We ran r2SCAN on an In atom (with a share of the trapped electrons; neighbours O at 2.16, 2.19, 2.29 and 2.33 Å; nearest metal Ga at 2.70 Å; 4.15 Å from the defect) at interstitial H (charge -1; as a hydroxyl; nearest metals In at 2.4 Å, In at 2.5 Å, Zn at 2.6 Å, Zn at 2.8 Å and Ga at 3.1 Å) in InGaZnO$_4$ (amorphous, low density, 5.24 g/cm³) (remark: a learned potential made the glass; metals trap two of the electrons, and in HSE06 such forms are almost never as stable as charge +1; includes a lasting rearrangement of the glass) and found that its change in atomic-sphere s occupancy Δn$_s$ (same atom, with the defect minus without) is 0.12.